Computed values

Li7Sn2 [No. 65] by r2SCAN meta-GGA → interband ε2 (0.5 eV) 5.3, interband ε2 (0.75 eV) 8.1, interband ε2 (1 eV) 17, interband ε2 (1.25 eV) 16, interband ε2 (1.5 eV) 17, interband ε2 (2 eV) 21
La6Co2Pd [No. 162] by r2SCAN+rVV10 → interband ε2 (0.5 eV) 64, interband ε2 (0.75 eV) 45, interband ε2 (1 eV) 40, interband ε2 (1.25 eV) 34, interband ε2 (1.5 eV) 23, interband ε2 (2 eV) 15